First-principles data

At the r²SCAN+rVV10//rev-vdW-DF2 level, the reaction AlHBr2* → AlHBr* + Br* on Al-terminated γ-TiAl(110) (remark: the same calculation in rev-vdW-DF2 missed its lab check; the slab's lower magnetic state isn't used) shows a barrier height from the adsorbed reactant to the transition state of 0.38 eV and an ETS − E(gas-phase reactant) of -1.93 eV.

According to HSE06 on r²SCAN geometries, an O atom (bonded to 1 In and 2 Ga; 3.57 Å from the defect) at interstitial H (charge -1; as a hydroxyl; nearest metals Ga at 2.4 Å, In at 2.5 Å, In at 2.8 Å, Ga at 2.9 Å and Ga at 3.0 Å) in amorphous In-Ga-O with In:Ga = 1:2 (remark: such values missed their lab check; a learned potential made the glass; it may ionize in a larger cell; metals trap two of the electrons, and in HSE06 such forms are almost never as stable as charge +1) has a ¹⁷O quadrupolar coupling constant C_Q of -5.30 MHz.

At the DD-r²SCAN level, Be on C's site in 4H-SiC in P63mc (on the quasi-cubic site of C, net spin 3 μB at charge +1 and 2 μB at charge 0) (remark: one charge is never the lowest (negative U); the same atoms are lower as another defect; the spin is unsure; such values missed their lab check) shows a reorganisation energy λ for q = +1, starting at the q = 0 equilibrium geometry of 0.47 eV, an electron–phonon coupling strength (Huang–Rhys factor) in charge state +1, from the geometry of charge state 0 of 8.6, an energy of the effective phonon mode at charge +1, 1D configuration coordinate for the +1/0 transition of 49 meV, a reorganisation energy λ for q = 0, starting at the q = +1 equilibrium geometry of 0.48 eV, an electron–phonon coupling strength (Huang–Rhys factor) in charge state 0, from the geometry of charge state +1 of 8.6 and an energy of the effective phonon mode at charge 0, 1D configuration coordinate for the +1/0 transition of 49 meV.

At the a collision-limit estimate on ωB97M(2)//PBE0-D3(BJ) with Lindemann falloff level, the gas-phase reaction WO2I2 → WO2I + I (remark: not checked against measurements) shows a lg(k_upper / s⁻¹) at 300 °C, 100 Pa of N2 of -13.4.

At the scalar-relativistic r²SCAN level, the isolated neutral Ga–Ir diatomic system (lowest-lying electronic state obtained) shows an energy of the second-lowest electron configuration found relative to the lowest at r = 0.35 Å of 0.14 eV, an energy of the second-lowest electron configuration found relative to the lowest at r = 0.4 Å of 0.07 eV, an energy of the second-lowest electron configuration found relative to the lowest at r = 0.45 Å of 0.36 eV, an energy of the second-lowest electron configuration found relative to the lowest at r = 1.2 Å of 0.90 eV, an energy of the second-lowest electron configuration found relative to the lowest at r = 1.3 Å of 0.45 eV and an energy of the second-lowest electron configuration found relative to the lowest at r = 1.4 Å of 0.37 eV.

At the r²SCAN+rVV10 level, the reaction C6H6O3P* + H* → C6H6 + HO3P* at a full inhibitor layer of phenylphosphonic acid (bound by PhPO3H2 + OH* → PC6H6O3* + H2O; 3.6 per nm²) on amorphous Al2O3 film surface with an areal OH density of 7.2/nm² (surface cell area 1.11 nm²) (remark: this method missed its lab check on layers' densities and losses; a higher saddle may lie on the way; one patch of a glass that a learned potential made; the slab has a lower form) shows an Ea of 2.77 eV.

At the vdW-DF2 level, Ti(NMe2)4 adsorbed on bare W(110) (coverage 0.88 per nm², reacted: split into TiC8H23N4 (on W) and H (on W), 2 C-H bonds opened and 1 Ti-H bond formed) (remark: the same calculation in r2SCAN+rVV10 missed its lab check; other products may be lower) shows an adsorption energy of the reacted state relative to the gas-phase molecule (negative if exothermic) of -1.68 eV.

At the transition-state theory on rev-vdW-DF2//r²SCAN+rVV10 level, the reaction O-H* + Ru(tmm)(CO)3 → O-Ru(CO)3(tmm·H)* (Ru(tmm)(CO)3 = tricarbonyl(trimethylenemethane)ruthenium) at a full inhibitor layer of (dimethylamino)dimethyl(3,3,3-trifluoropropyl)silane (bound by SiMe2(C2H4CF3)(NMe2) + H* → SiC5H10F3* + C2H7N; 0.7 per nm²) on SiOCH model surface of methylated a-SiO2 (2.8 Si-CH3/nm², 1.4 OH/nm²) (cell footprint 1.45 nm², gas pressure set to 10 Pa) (remark: not checked against measurements; an unconfirmed saddle; includes a rearrangement of the surface; one patch of a glass that a learned potential made; the product can fall back, so it assumes a further step that takes 1 s; the slab may have a lower form; with estimated vibrations) shows a log10(r_net / s⁻¹) per site at 150 °C, competing reactions neglected of -22.7, a log10(r_net / s⁻¹) per site at 250 °C, competing reactions neglected of -21.1 and a log10(r_net / s⁻¹) per site at 350 °C, competing reactions neglected of -19.9.